Calculated properties

| crystal | case | functional | remark | net Cu atom uptake per ALD cycle at 200 °C [atoms/nm²] |
|---|---|---|---|---|
| thermal ALD of Cu on Cu(111) from [CuCl]3, then O2 | doses: 10 Pa for 2 s then 100 Pa for 10 s, with 5 s purges | a mean-field microkinetic model on optB88-vdW//rev-vdW-DF2 (worse than guessing on published processes) | this model missed its lab check; growth may be false or begin too cold, as the functionals may put it too far downhill; saturation is unsure, as dense layers rebuild the surface; no growth of Cu, with solid CuO favoured; that may be false, as this functional puts deposition too far uphill; not yet steady | 0.00 |